DFT results

crystal & symmetry & case & theory & remark & result \\
\hline
Ia-3 AgSbF6 (110)/F-43m CdTe (110) & - & - & r2SCAN+rVV10 & - & work per unit area to separate the interface into two free surfaces 0.600 J m-2; shortest film–substrate distance 2.44 Å; interface dipole (ID) 1.27 eV \\
R-3m GeSb2Te4 (0001)/I4/mcm KInTe2 (110), coincidence cell 2 & - & - & r2SCAN+rVV10 & - & work per unit area to separate the interface into two free surfaces 0.227 J m-2; shortest film–substrate distance 3.54 Å; interface dipole (ID) 0.647 eV \\
P4mm BaTiO3(110) on Fd-3m Si(110), fit 2 & - & - & r2SCAN+rVV10 & - & work per unit area to separate the interface into two free surfaces 1.92 J m-2; shortest film–substrate distance 1.69 Å; interface dipole (ID) -1.29 eV \\
Pnma Ni2Si (100)/C2/c BiVO4 (010) & - & - & r2SCAN+rVV10 & - & shortest film–substrate distance 1.85 Å; interface dipole (ID) -0.578 eV \\
Pa-3 PdSb2 (111)/R-3m B6O (0001) interface & - & - & r2SCAN+rVV10 with HSE06 band edges & this method failed a lab check: a barrier's change between two metals on one substrate & n-type Schottky barrier height 0.305 eV; p-type Schottky barrier height 2.50 eV \\
Fm-3m Co2MnGe (111)/Fm-3m PtIn2 (111) & - & - & r2SCAN+rVV10 & - & work per unit area to separate the interface into two free surfaces 2.77 J m-2; shortest film–substrate distance 2.47 Å; Φ(Co2MnGe) − Φ(PtIn2) -0.414 eV \\
F-43m CdS (110)/Pm-3m BaSnO3 (110), coincidence cell 3 & - & - & r2SCAN+rVV10 & - & work per unit area to separate the interface into two free surfaces 0.694 J m-2; shortest film–substrate distance 1.64 Å; interface dipole (ID) 0.322 eV \\
Ru3Hf on amorphous HfO2 & - & - & r2SCAN meta-GGA & a learned potential made the glass; this method failed a lab check: effective work function on HfO₂ & gate electrode EWF 4.08 eV \\
Cmcm ScSi (111)/P-1 In4Sn3O12 (01-1) & - & - & r2SCAN+rVV10 & this method failed a lab check: work of separation & work per unit area to separate the interface into two free surfaces 2.12 J m-2 \\
K0.5Ag0.5NbO3/KNbO3 on KTa0.5Sb0.5O3(001) & - & - & a dielectric-dependent hybrid + spin-orbit coupling & - & hole barrier from K0.5Ag0.5NbO3 into KNbO3 0.260 eV; computed Eg(K0.5Ag0.5NbO3) 2.71 eV; computed Eg(KNbO3) 2.91 eV \\
Im-3m Mo (100)/Imma SiB3 (100) interface & - & - & r2SCAN+rVV10 with HSE06 band edges & this method failed a lab check: a barrier's change between two metals on one substrate & n-type Schottky barrier height 1.00 eV; p-type Schottky barrier height 1.19 eV \\
Pm-3m MgAu(100) on Fd-3m MgIn2S4(100) & - & - & r2SCAN+rVV10 & this method failed a lab check: work of separation & work per unit area to separate the interface into two free surfaces 1.42 J m-2 \\
KTa0.75Nb0.25O3/PbHfO3 on KTa0.75Nb0.25O3(001) & - & - & a dielectric-dependent hybrid + spin-orbit coupling & this method failed a lab check: barrier for electrons & electron barrier from KTa0.75Nb0.25O3 into PbHfO3 0.417 eV \\
Fm-3m SrF2(110) on Fm-3m CaS(100) & - & - & r2SCAN+rVV10 with HSE06 band edges & - & hole barrier from SrF2 into CaS -5.25 eV; electron barrier from CaS into SrF2 0.424 eV \\
Im-3m Cs (110)/R-3m RbSmO2 (0001) & - & - & r2SCAN+rVV10 & - & shortest film–substrate distance 4.95 Å; interface dipole (ID) 0.570 eV \\
V & Im-3m & partner: MgO(001), face: (1 1 0) & r2SCAN+rVV10 & - & r2SCAN+rVV10 work of adhesion to MgO(001) 1.06 J m-2 \\
Pm-3m PrMg (110)/Fm-3m Cu (111), coincidence cell 4 & - & - & r2SCAN+rVV10 & - & work per unit area to separate the interface into two free surfaces 2.67 J m-2; shortest film–substrate distance 2.55 Å; Φ(PrMg) − Φ(Cu) -1.49 eV \\
Im-3m Ta(110) on Pnma CaZrO3(001) & - & - & r2SCAN+rVV10 & - & shortest film–substrate distance 1.96 Å; interface dipole (ID) 1.98 eV \\
Pmmn Ag3Sn(100) on R-3m Sr2NI(11-20) & - & - & r2SCAN+rVV10 & this method failed a lab check: work of separation & work per unit area to separate the interface into two free surfaces 0.831 J m-2 \\
Pnma NiSi(001) on Pca21 ZrO2(100) & - & - & r2SCAN+rVV10 & this method failed a lab check: work of separation & work per unit area to separate the interface into two free surfaces 1.61 J m-2 \\
I-42d SiO2 (110)/I-42d CuGaSe2 (101) interface & - & - & r2SCAN+rVV10 with HSE06 band edges & - & hole barrier from SiO2 into CuGaSe2 -4.10 eV; electron barrier from CuGaSe2 into SiO2 2.36 eV \\
R-3m MgCN2 (11-20)/R-3 CaPtF6 (10-11) & - & - & r2SCAN+rVV10 & - & work per unit area to separate the interface into two free surfaces 0.852 J m-2; shortest film–substrate distance 2.03 Å; interface dipole (ID) 0.0202 eV \\
Fm-3m TaN(100) on P4mm BaTiO3(100) & - & - & r2SCAN+rVV10 & this method failed a lab check: work of separation & work per unit area to separate the interface into two free surfaces 2.16 J m-2 \\
P63/mmc Nb2AlC (0001)/C2/c Nb2O5 (100) & - & - & r2SCAN+rVV10 & - & shortest film–substrate distance 1.97 Å; interface dipole (ID) -0.691 eV \\
Os (0001)–HfC (001) interface & - & - & r2SCAN+rVV10 & - & reversible work per unit area to separate the interface into two free surfaces 3.40 J m-2; work of adhesion (capped at twice the metal surface energy) 3.40 J m-2; θc 93.8 degrees; vertical distance across the interface 2.23 Å \\
P63/mmc PdTe (10-10)/F-43m AlAs (110) & - & - & r2SCAN+rVV10 & - & shortest film–substrate distance 2.55 Å; interface dipole (ID) 0.0644 eV \\
P63/mmc Tl (10-11)/P21/c ZrO2 (11-1) & - & - & r2SCAN+rVV10 & this method failed a lab check: work of separation & work per unit area to separate the interface into two free surfaces 0.532 J m-2 \\
amorphous Al0.5Be0.5O1.07N0.12 on GaN & - & - & dielectric-dependent PBE0 & a learned potential made the glass & computed insulator band gap 7.03 eV \\
P63/mmc PdTe (10-10)/Pm-3m NbRh3 (100) & - & - & r2SCAN+rVV10 & - & work per unit area to separate the interface into two free surfaces 2.75 J m-2; shortest film–substrate distance 2.58 Å; Φ(PdTe) − Φ(NbRh3) 0.0298 eV \\
ordered Sn0.125Ge0.875Te & #160 & - & r2SCAN+rVV10 & - & net spin moment 0.00 Bohr magnetons per atom \\
I4/m Ti4O5 (101)/Fd-3m Si (111) & - & - & r2SCAN+rVV10 & this method failed a lab check: work of separation & work per unit area to separate the interface into two free surfaces 3.28 J m-2 \\
Au/Si (110) & - & - & r2SCAN meta-GGA & - & interfacial energy per unit area (γ_int) 0.479 J m-2 \\